{"compound": "SnZnSSe", "space_group": "R3m", "system": "sheet, 3 layers", "method": "rev-vdW-DF2", "remark": "doubtful", "VBM depth below vacuum [eV]": 5.18}